{"compound": "substitutional N on the O site in amorphous Ga-Zn-O (Ga:Zn = 1:5)", "system": "charge +1, as N bonded to an O, with O bonded to Zn at 2.00 Å, Zn at 2.15 Å, Zn at 2.48 Å, and N bonded to Zn at 1.89 Å, Ga at 1.93 Å, Zn at 1.98 Å", "method": "r2SCAN", "remark": "a learned potential made the glass", "oxygen–nitrogen bond length [angstrom]": 1.545, "highest local vibrational mode frequency of the defect (harmonic, frozen host) [cm⁻¹]": 743, "Bader charge of that O [e]": -0.86, "Bader charge of that N [e]": -0.91}
{"compound": "Mo(CH3C(O)CC(CH3)O)(acac)2 adsorbed on Mo(110)", "system": "acac: acetylacetonate", "method": "rev-vdW-DF2", "remark": "some starts fell apart, so it may be short-lived", "sum of net atomic Bader charges over the adsorbate [e]": -3.96, "adsorption-induced work function shift Δφ for a surface area of 1.75 nm² per adsorbate [eV]": -1.08, "highest harmonic wavenumber of the adsorbate [cm⁻¹]": 3062}